HSE06 hybrid DFT predicts that oxygen-vacancy–hydrogen complex near the interface of an amorphous HfO2 film on amorphous InGaZn4O7 (0.1 Å into the amorphous InGaZn4O7 from interface 2) (remark: one site in one model; a lower structure may be missing; the passivant doesn't stay bonded at the defect; includes a wider rearrangement of the stack; its depth differs with its charge; not checked against measurements) has an E_bind (> 0 if bound) relative to interstitial H 4.7 Å into amorphous HfO2, EF at VBM (a-InGaZn4O7) of -0.60 eV, a binding energy of H relative to interstitial H at 4.7 Å into the amorphous HfO2, positive for bound, EF at the a-InGaZn4O7 midgap of -0.60 eV and a hydrogen binding energy with respect to interstitial H 4.7 Å into amorphous HfO2 (positive = bound), Fermi level at the conduction-band minimum of amorphous InGaZn4O7 of -0.60 eV.